[EAM (force field)] Fe2PtNi9 [#123]: B0 = 176 GPa
[PET-OMat-S (machine-learned potential)] Ta2CoCu [#123]: B0 = 189 GPa
[GGA-PBE] Heusler Co2FeIn [Fm-3m]: B0 = 160 GPa
[GGA-PBEsol] InAlP2 [P3m1]: B0 = 76 GPa